Simulation summary

| Crystal | Symmetry | System | Functional | Remark | Result |
|---|---|---|---|---|---|
| Si–Si bond breaking in SiF3–SiF3 by the F⁻ ion in aqueous medium, a molecular cluster model of silicon | - | 3 added explicit waters, c(etchant) = 1 mol/L, along the associative path | ωB97M-V/SMD//B3LYP-D4 | this method missed its lab check; no saddle was found, so a constrained structure stands in for it | activation free energy ΔG‡ from the isolated reactants to TS1 at 25 °C (H transfer with formation of the Si-O bond) 12.3 kJ/mol |
| anatase TiO2 with 1 Lu for Ti and 1 Ta for Ti in 16 formula units | - | lowest arrangement found, stress-free, space group Pm, the ideal anatase cell's axes a ≤ b | LDA | the same calculation in r2SCAN+rVV10 missed its lab check | soft-mode frequency ωs in the a direction 28 1/cm; frequency of the soft mode polarized along b 99 1/cm; frequency of the c-polarised soft phonon 314 1/cm; relative weight of the soft mode in the phonon part of the permittivity (E ∥ a) 0.62; soft-mode fraction of the ionic dielectric constant along b 0.16; soft-mode share of the c-axis lattice permittivity 0.16 |
| IrSi | Pnma, #62 | Al on the Si site | r²SCAN | - | Al Bader charge 2.19 e; Al site moment, m(Al) 0 μ_B; defect relaxation volume 1.7 Å3; nearest Al–Ir separation 2.50 Å; nearest Al–Si separation 2.71 Å |
| wurtzite-phase Zn0.67Mg0.33O (0001) layer between two grounded B-terminated ZrB2 (0001) contacts | - | 8 cation planes, zigzag-chain ordered alloy of the minority cation, AlB2-type ZrB2 clamped to the film's in-plane lattice parameter, abrupt single-domain supercell, planes numbered from the interface facing the tail of P | r2SCAN+rVV10 | not checked against measurements | layer-resolved density of states at EF for cation layer 1 0.027 per eV per cation; layer-resolved density of states at EF for cation layer 2 0.028 per eV per cation; layer-resolved density of states at EF for cation layer 3 0.017 per eV per cation; layer-resolved density of states at EF for cation layer 4 0.0064 per eV per cation; layer-resolved density of states at EF for cation layer 5 0.0018 per eV per cation; layer-resolved density of states at EF for cation layer 6 0.00049 per eV per cation |
| Co(tmeda)Cl2 adsorbed on Si-terminated CoSi2(111) precovered with 6.1 I per nm² | - | 1.49 nm² cell, tmeda: tetramethylethylenediamine | RPBE//rev-vdW-DF2 | the same calculation in rev-vdW-DF2 missed its lab check on clean surfaces; an adsorbed state may be short-lived; the clean surface was searched harder than the layer; it binds differently on the clean surface | adsorption energy penalty vs. the clean surface (positive = weaker binding) 1.25 eV |
| O vacancy with 2 added H atoms near the amorphous Al2O3/amorphous SiO2 interface | - | 5.2 Å deep in a-Al2O3, measured from interface 1 | HSE06 | one site in one model; includes a wider rearrangement of the stack; the passivant doesn't stay bonded at the defect; not checked against measurements | total binding energy with respect to 2 isolated H atoms (positive = stable), with the charge state held at +1 3.73 eV |
| amorphous In-Ga-Zn-O (In:Ga:Zn = 3:2:1) | - | In atom (bonded to 5 O; to 6 O without the defect; 3.87 Å from the defect) at interstitial H (charge +1; as a hydroxyl; nearest metals Ga at 2.4 Å, In at 2.6 Å, Ga at 2.7 Å, Ga at 3.1 Å and Ga at 3.2 Å) | LAK on r2SCAN geometries | such values missed their lab check, which had only other elements; a learned potential made the glass; includes a lasting rearrangement of the glass | C_Q(¹¹⁵In) -208 MHz |
| GaAl7N8 | Cm, #8 | Re on the Al site, ordered alloy, 4b site with 4 N nearest neighbors at an average distance of 1.89 Å, chemical potentials set to those of the pure elements | HSE06 | a hybrid suits this metal reservoir poorly; not checked against measurements | formation energy (EF = Eg/2) 6.46 eV; most stable charge state with the Fermi level at midgap 1 e; formation energy E_f of the defect with charge +4 for a Fermi level at the top of the valence band 0.92 eV; formation energy E_f of the defect with charge +3 for a Fermi level at the top of the valence band 0.96 eV; formation energy E_f of the defect with charge +2 for a Fermi level at the top of the valence band 1.57 eV; formation energy E_f of the defect with charge +1 for a Fermi level at the top of the valence band 3.84 eV |
| bimolecular gas-phase exchange RuF5 + SiH(CH3)3 → RuHF4 + SiF(CH3)3 | - | - | ωB97M-V//ωB97X-D3(BJ) | not checked against measurements | ΔH‡(298 K) from separated reactants on the quartet surface -101.8 kJ/mol |
| the reaction Co(CH3N(CH3)CH2CHN(CH3)CH3)Cl* → CoCl* + CH3N(CH3)CH2CHN(CH3)CH3* on Co(0001) | - | - | harmonic transition-state theory on optB88-vdW//rev-vdW-DF2 | the same calculation in rev-vdW-DF2 missed its lab check on barriers; a lower minimum than the products' lies just after the saddle; an earlier saddle may be higher | log₁₀(k_−1/s⁻¹), reverse step, per site with θ = 1 for each reacting adsorbate, T = 300 °C 7.1 |
| a-InZnO (In:Zn = 1:5) | - | O atom (bonded to 4 Zn at 1.94 to 2.00 Å), quenched structure 6, no defects | r2SCAN with semicore states | such values missed their lab check; a learned potential made the glass | ¹⁷O NMR quadrupolar coupling parameter C_Q 1.47 MHz |
| HfO2 | Pca21, #29 | Ti on the Hf site paired with F on the O site, charge +2, spin 1/2, on the O site with 3 Hf at a mean 2.10 Å, about C1 symmetry, nucleus: Hf with 7 O at 2.02 to 2.33 Å, 2.33 Å from the atom with the most spin | HSE06 | hardly checked against measurements for such a metal; the electron may be partly the host's own; the isotropic part lacks core polarization | ¹⁷⁷Hf Fermi contact hyperfine interaction -7.10 MHz; dipolar ¹⁷⁷Hf hyperfine coupling constant T (A∥ = a_iso + 2T) 0.35 MHz |
| amorphous In-Zn oxide (In:Zn = 1:2) | - | O atom (bonded to 2 In and 2 Zn; to 2 In and 3 Zn without the defect; 2.38 Å from the defect) at interstitial H (charge -1; as a hydroxyl; nearest metals Zn at 2.5 Å, Zn at 2.6 Å, Zn at 2.7 Å, Zn at 2.8 Å and Zn at 2.9 Å) | HSE06 on r2SCAN geometries | such values missed their lab check; a learned potential made the glass; it may ionize in a larger cell; metals trap two of the electrons, and in HSE06 such forms are almost never as stable as charge +1; includes a lasting rearrangement of the glass | ¹⁷O NMR quadrupolar coupling parameter C_Q -3.62 MHz |
| short-circuited MoSi2(110)/wurtzite Al0.86Sc0.14N(0001)/MoSi2(110) capacitor | - | 8 cation planes thick, ordered alloy with zigzag chains of the rarer cation, tetragonal MoSi2 strained to fit the film, abrupt single-domain model | LDA on r2SCAN+rVV10 geometries | the same calculation in r2SCAN+rVV10 missed its lab check; the electrode is strained by up to 7.5%; an electrode reconstructed; includes any change in the interface's bonding | electron barrier with polarization pointing away from the electrode minus that with it pointing toward the electrode -0.23 eV |
| amorphous In-Ga-Zn-O (In:Ga:Zn = 2:1:2) | - | Zn atom (bonded to 4 O; 3.75 Å from the defect) at an O vacancy holding one H (charge -1; as H on metal; the missing O was bonded to 3 In and 1 Zn; nearest metals In at 1.8 Å, In at 2.2 Å, Zn at 2.2 Å, In at 2.3 Å and Zn at 3.7 Å) | r²SCAN | not checked against measurements; a learned potential made the glass; it may ionize in a larger cell; metals trap two of the electrons, and in HSE06 such forms are almost never as stable as charge +1; without the cell's charged background, about 0.2 eV higher per unit of positive charge; with the core hole its sign may differ | initial-state contribution to the Zn 1s binding energy shift from the average over Zn atoms in the defect-free film -0.01 eV; ΔEB(Zn 1s, initial state) with respect to the same site in the defect-free cell -0.05 eV |
| wurtzite GaN | - | N vacancy paired with Sc on the Ga site, charge +2, spin 1/2, about Cs symmetry, nucleus: Ga with 4 N at 1.92 to 2.00 Å, 6.04 Å from the atom with the most spin, mean of 2 alike | HSE06 | rough, as it's sensitive to the k-mesh; the isotropic part lacks core polarization | A_iso(⁶⁹Ga) 13.2 MHz; Ga-69 dipolar hyperfine constant A_dip (A∥ = A_iso + 2A_dip) 1.41 MHz |